Calculated properties

Task: estimate the hybrid DFT (HSE06) result for Au(Zn) in rhombohedral ZnNiIrBa (R3m) (sublattice concentration 1/8).
Answer: average DOS within approximately ±0.4 eV of the Fermi level 0.385 states/eV per atom

Task: estimate the hybrid DFT (HSE06) result for Mn(Cu) in tetragonal Cu2YCa2 (P4/mbm) (sublattice concentration 1/12).
Answer: substitution energy 0.82 eV

Task: estimate the rVV10 result for 1T-silicon ditelluride (P-3m1).
Answer: average DOS within approximately ±0.4 eV of the Fermi level 0.526 states/eV per atom

Q: What does hybrid DFT (HSE06) give for O(F) (next to 1 Na and 2 Y) in orthorhombic ordered Na0.5Li0.5YF4 (Cmcm) (sublattice concentration 1/16)?
A: The computed largest spacing between adjacent energy levels near the Fermi level is 4.218 eV, the computed energy gap between occupied and unoccupied states is 3.745 eV, the total magnetic moment per cell is 1 μ_B and the highest spin moment of any atom is 0.861 μ_B.

Task: estimate the DFT (PBEsol) result for the (110) surface of CaYS2 (P4/mmm) (11.0 Å film).
Answer: surface energy σ 0.61 J/m²

Task: estimate the N12 result for monoclinic ordered Mg0.5Cd0.25Hg0.25Se (Cm).
Answer: average volume per atom 27.3 Å3/atom

Q: What does DFT (PBEsol) give for Pb substituting for Ag in Ca2IrAgC (P4/mmm) (1 in 6)?
A: The substitution energy is -0.48 eV.

Task: estimate the hybrid DFT (HSE06) result for a (11-20)-oriented trigonal Sr2Ag2PBi surface (P3m1) (t_film = 6.9 Å).
Answer: computed band gap Eg 1.51 eV